Calculated properties

- adsorbate-free TiN(100) paired with non-crystalline SiO₂ bearing 4.1 OH per square nanometre, initial uptake of tricarbonyl(trimethylenemethane)ruthenium after the inhibitor trichloro(propyl)silane (100 Pa; a layer with a one-molecule gap in each cell wherever it stays), p_precursor = 10 Pa: transition-state theory on r²SCAN+rVV10 (no better than guessing on published processes) (remark: this method missed its lab check on sticking probabilities; first steps on ideal surfaces, not a film's selectivity; one patch of a glass that a learned potential made; the limits are for a further step that takes 1 s or no time; the reference surface relaxed to a lower form; the slab has a lower form; this approach missed its lab check on selectivity; uptake on TiN(100) is rough) lower bound on log₁₀(r_TiN(100)/r_SiO₂) at 250 °C -2.4, lower bound on log₁₀(r_TiN(100)/r_SiO₂) at 350 °C -3.9, upper limit of the common logarithm of the ratio of the uptake rate on the (100) surface of TiN to that on SiO₂ at 250 °C 5.2, upper limit of the common logarithm of the ratio of the uptake rate on the (100) surface of TiN to that on SiO₂ at 350 °C 6.3